Computed values

* amorphous InGaZnO4 (cooled at 270 K/ps), O atom (bonded to 1 In, 1 Ga and 2 Zn at 1.93 to 2.20 Å), defect-free, quenched sample 7: r²SCAN (remark: such values missed their lab check; a learned potential made the glass) quadrupole coupling C_Q of ¹⁷O 4.31 MHz, field-gradient asymmetry η 0.64